{"compound": "the gas-phase reaction ReCp(CO)2(N2) → ReCp(CO)2 + N2", "method": "ωB97M-V//PBE0-D3(BJ)", "remark": "not checked against measurements", "bond dissociation enthalpy at 298 K [kJ/mol]": 137.9, "reaction Gibbs energy, ΔrG, at T = 298 K and p = 1 bar [kJ/mol]": 94, "reaction Gibbs energy, ΔrG, at T = 500 K and p = 1 bar [kJ/mol]": 63, "reaction Gibbs energy, ΔrG, at T = 700 K and p = 1 bar [kJ/mol]": 33}
{"compound": "gas-phase reaction VO(OiPr)3 → V(O)H(OiPr)2 + Me2CO", "method": "PBE0-D3(BJ)", "remark": "not checked against measurements", "one-step activation enthalpy at 298 K [kJ/mol]": 203.9, "ΔS‡ (298 K, 1 bar), one step [J/(mol K)]": 19}